We ran r²SCAN ΔSCF on an In atom (neighbours O at 2.09, 2.11, 2.18, 2.26 and 2.47 Å; H at 1.83 Å; nearest metal In at 3.09 Å; 1.83 Å from the defect) at an O vacancy holding two H (charge 0; as two H on metals; the missing O was bonded to 4 In; nearest metals In at 1.8 Å, In at 2.4 Å, In at 2.5 Å, In at 3.1 Å and In at 3.7 Å) in am-In2O3 (remark: not checked against measurements; a learned potential made the glass) and found that its core-level In 3d binding-energy shift (relative to its element's mean in the defect-free film) is -0.07 eV. We ran HSE06 ΔSCF on r²SCAN geometries on an In atom (neighbours O at 2.08, 2.12, 2.18, 2.20, 2.23 and 2.37 Å; nearest metal Zn at 3.15 Å; 2.9 Å from the defect) at interstitial H (charge +1; as a hydroxyl; nearest metals In at 2.4 Å, In at 2.8 Å, In at 2.8 Å, In at 2.9 Å and Ga at 3.0 Å) in amorphous In-Ga-Zn-O (In:Ga:Zn = 4:1:1) (remark: not checked against measurements; a learned potential made the glass; without the cell's charged background, about 0.2 eV higher per unit of positive charge) and found that its core-level In 3d binding-energy shift (relative to its element's mean in the defect-free film) is -0.17 eV.